Simulation summary

crystal; symmetry; system; method; result
ScPd5In2; I4/mmm; -; r²SCAN; "lattice parameter a 4.184 Å; cell length c 15.14 Å"
chalcopyrite CuInSe2; I-42d; Pt substituting for Cu, 1 in 8; r²SCAN; "lattice parameter a 5.796 Å; cell length c 11.79 Å; average of the 4 shortest interatomic distances from the doping site 2.480 Å; relative change in volume per atom 0.618 %"